First-principles data

[DFT (r2SCAN)] Al2Mg [P-3m1, No. 164]: density of states within about 0.4 eV of the Fermi level = 0.404 states/eV per atom
[DFT (r2SCAN)] L12 AuPd3 (remark: doubtful): density of states within about 0.4 eV of the Fermi level = 1.077 states/eV per atom